Simulation summary

The reaction O-[C5H13O2Si]* + HfCp(NMe2)3 → O-Hf(C5H5)(NMe2)2* + [C5H13O2Si]NMe2* (HfCp(NMe2)3 = (cyclopentadienyl)tris(dimethylamido)hafnium) at a full inhibitor layer of trimethoxy(propyl)silane (bound by Si(nPr)(OMe)3 + H* → SiC5H13O2* + CH4O; 2.5 per nm²), less one molecule per cell, on amorphous HfO2 with 6.7 OH per nm² (1.19 nm² cell) was studied in r2SCAN+rVV10 (remark: not checked against measurements; a higher saddle may lie on the way; an unconfirmed saddle; one patch of a glass that a learned potential made), where its apparent barrier (transition state vs. separated reactants) equals 1.01 eV and its surface reaction barrier starting from the adsorbed state equals 2.07 eV.